r2SCAN meta-GGA predicts that CrMnB3 (space group Cmcm) has a NN B–B separation of 1.70 Å, a shortest Mn–B bond length of 2.14 Å and a shortest Cr–B bond length of 2.29 Å.

r2SCAN+U gives triclinic Ca<sub>2</sub>Mo<sub>3</sub>O<sub>8</sub> (calcium molybdenum oxide) (space group P-1, #2) a shortest Mo–O bond length of 1.92 Å and a shortest Ca–O bond length of 2.32 Å.

r2SCAN meta-GGA predicts that Y2VMoSi2C (space group Cm) has a shortest V–C bond length of 1.94 Å, a shortest Mo–C bond length of 2.04 Å, a NN Si–Si separation of 2.48 Å and a shortest Y–C bond length of 2.58 Å.

r2SCAN meta-GGA gives tetragonal Rh-Cr-Sn compound Rh<sub>2</sub>CrSn (space group P4/mmm, #123) a shortest Rh–Cr bond length of 2.73 Å and a shortest Rh–Sn bond length of 2.73 Å.

r2SCAN+rVV10 predicts that monoclinic Rb<sub>6</sub>IBr<sub>5</sub> (space group C2/m, #12) has a shortest Rb–Br bond length of 3.36 Å and a shortest Rb–I bond length of 3.57 Å.

r2SCAN+U predicts that triclinic Ca<sub>2</sub>MnCrO<sub>6</sub> (calcium manganese chromium oxide) (space group P-1, #2) has a shortest Cr–O bond length of 1.88 Å, a shortest Mn–O bond length of 1.88 Å and a shortest Ca–O bond length of 2.32 Å.

r2SCAN meta-GGA predicts that orthorhombic Y-Sc-Ga compound YSc<sub>3</sub>Ga<sub>2</sub> (space group Pmc2<sub>1</sub>, #26) has a shortest Sc–Ga bond length of 2.74 Å and a shortest Y–Ga bond length of 3.05 Å.

r2SCAN meta-GGA predicts that monoclinic KAlP<sub>2</sub>S<sub>7</sub> (space group C2, #5) has a shortest P–S bond length of 2.02 Å, a shortest Al–S bond length of 2.41 Å and a shortest K–S bond length of 3.38 Å.

r2SCAN meta-GGA gives monoclinic AmTa<sub>2</sub>O<sub>7</sub> (americium tantalum oxide) (space group C2/m, #12) a shortest Ta–O bond length of 1.91 Å and a shortest Am–O bond length of 2.31 Å.

r2SCAN+rVV10 gives rhombohedral Rb<sub>4</sub>PaNp<sub>3</sub>S<sub>8</sub> (rubidium protactinium neptunium sulfide) (space group R-3m, #166) a shortest Pa–S bond length of 2.78 Å, a shortest Np–S bond length of 2.82 Å and a shortest Rb–S bond length of 3.30 Å.

r2SCAN meta-GGA predicts that alpha-CsReO4 (space group I41/amd) has a shortest Re–O bond length of 1.73 Å and a shortest Cs–O bond length of 3.11 Å.

r2SCAN+U predicts that Zn2FeTa2O8 (space group C2/c) has a shortest Ta–O bond length of 1.84 Å, a shortest Zn–O bond length of 1.95 Å and a shortest Fe–O bond length of 2.05 Å.